1. amorphous HfO2 with 6.7 OH per nm², band of the umbrella of CH3 bonded to Si (3 modes per cell) at the reacting site after the step O-H* + SiMe3(NMe2) → O-SiMe3* + HNMe2, 1.2 nm² cell: DFT (PBEsol) (remark: such values missed their lab check in r2SCAN+rVV10; one small patch, and a learned potential made the glass; the product may have lower forms) harmonic wavenumber (intensity-weighted mean) 1205 cm-1